Computed values

According to r2SCAN+U ΔSCF, scaled to measurement, AlCa2LiMg2N4 (C2/m) has an estimated energy of Ce³⁺'s lowest 4f-5d absorption of 1.68 eV.
According to r2SCAN+rVV10, Cl2NSc2 (R-3m) has a volume of 17.0 Å³ per atom.
According to r2SCAN+rVV10, Ba2F2PdS2 (Cmcm) has a density of 5.05 g/cm³, an energy above competing phases of 59 meV/atom and a cohesive energy of 4.99 eV/atom.
According to r²SCAN, a B8O(01-12) slab (R3m) (remark: may be polar) has a surface energy of 2.70 J/m².